First-principles data

SrHgO2 (R-3m), Ag substituting for Hg, 1 in 7
functional: r2SCAN meta-GGA
lattice parameter a: 3.837 Å
c: 19.12 Å
average bond length at the dopant site (2 nearest neighbors): 1.948 Å
ΔV_atom/V_atom: -0.456 %

AuCoRh2La6 (#146), Ir_Rh (next to 1 Au and 6 La), substituted fraction x = 1/8
functional: HSE06 hybrid DFT
DOS near EF (about ±0.4 eV): 0.684 states/eV per atom

Ru4FeIr4 (I4/mmm)
functional: r²SCAN+rVV10
DOS near EF (about ±0.2 eV): 0.960 states/eV per atom
spin polarisation near the Fermi level: -17.22 %
highest spin magnetic moment among all atomic sites: 3.004 μ_B

GaInAgLa (#216), (110) surface, 10.0 Å thin film
functional: r2SCAN meta-GGA
E_vac − EF: 3.5 eV